Simulation summary

LDA run on PdAgO2 (R-3m) finished: near-Fermi-level density of states (DOS, window half-width ≈ 0.2 eV) = 0.697 states/eV per atom, average Fermi velocity = 2.636 10⁵ m/s
HSE12 run on Al2Ba2Pt (#166) finished: near-Fermi-level density of states (DOS, window half-width ≈ 0.2 eV) = 0.887 states/eV per atom, elastic stiffness constant C11 = 76.58 GPa, elastic stiffness constant C12 = 28.73 GPa, elastic stiffness constant C13 = 6.34 GPa, elastic stiffness constant C33 = 31.45 GPa, elastic stiffness constant C44 = -8.97 GPa
optB88-vdW run on AgIn (#194) finished: near-Fermi-level density of states (DOS, window half-width ≈ 0.2 eV) = 0.452 states/eV per atom, average Fermi velocity = 10.19 10⁵ m/s
HSE06 run on Y2CuSn (P4/mmm), on the lattice of Y2AgSn finished: near-Fermi-level density of states (DOS, window half-width ≈ 0.2 eV) = 0.728 states/eV per atom, average Fermi velocity = 3.463 10⁵ m/s
LDA run on AuTiZn4 (#191) finished: near-Fermi-level density of states (DOS, window half-width ≈ 0.2 eV) = 0.487 states/eV per atom
HSE06 run on SrPbP (P4/nmm), at 1.5 GPa finished: near-Fermi-level density of states (DOS, window half-width ≈ 0.2 eV) = 0.223 states/eV per atom
r²SCAN run on S2Sc3 (#166), ε_[0001] = +1.2%, uniaxial finished: near-Fermi-level density of states (DOS, window half-width ≈ 0.2 eV) = 0.857 states/eV per atom, direction-averaged Drude plasma frequency = 2.350 eV, in-plane Drude plasma frequency = 2.180 eV, intraband plasma frequency ωp (E ∥ c) = 2.658 eV, orientationally averaged ρλ figure of merit = 22.04 10⁻¹⁶ Ω m², basal-plane ρλ = 24.03 10⁻¹⁶ Ω m²
SCAN+rVV10 run on W2B (I4/mcm), +4.5% uniaxial strain along [100] finished: near-Fermi-level density of states (DOS, window half-width ≈ 0.2 eV) = 0.515 states/eV per atom, total energy per atom referenced to zero strain = 28.74 meV per atom, uniaxial tensile stress (negative in compression) = 16.52 GPa
HSE06 run on CoLa2MnSi6 (#38), (001) in-plane biaxial strain of -0.75% finished: near-Fermi-level density of states (DOS, window half-width ≈ 0.2 eV) = 0.260 states/eV per atom, total energy per atom referenced to zero strain = 1.390 meV per atom, mean in-plane stress σ∥ (positive = tensile) = -1.746 GPa
rVV10 run on Sn2NbS3Se3 (P3m1), at 2 GPa finished: near-Fermi-level density of states (DOS, window half-width ≈ 0.2 eV) = 0.321 states/eV per atom
TM run on C2NbTa2Ti (#6) finished: near-Fermi-level density of states (DOS, window half-width ≈ 0.2 eV) = 0.650 states/eV per atom
r²SCAN run on C2STi4Zn (#187) finished: near-Fermi-level density of states (DOS, window half-width ≈ 0.2 eV) = 0.459 states/eV per atom
LAK run on L12 AgPt3, ε_[001] = -0.8%, uniaxial (remark: doubtful) finished: near-Fermi-level density of states (DOS, window half-width ≈ 0.2 eV) = 0.943 states/eV per atom
LDA run on tin monophosphide (SnP) (#160) finished: near-Fermi-level density of states (DOS, window half-width ≈ 0.2 eV) = 0.080 states/eV per atom
HSEsol+SOC run on tantalum diselenide (TaSe2) (#166) finished: near-Fermi-level density of states (DOS, window half-width ≈ 0.2 eV) = 0.472 states/eV per atom, average Fermi velocity = 5.715 10⁵ m/s
r²SCAN+rVV10 run on MnAu5 (Cmmm), on the lattice of MnPd5 finished: near-Fermi-level density of states (DOS, window half-width ≈ 0.2 eV) = 0.328 states/eV per atom, spin polarization near EF = -18.80 %, largest single-site spin moment (m_max) = 4.188 μ_B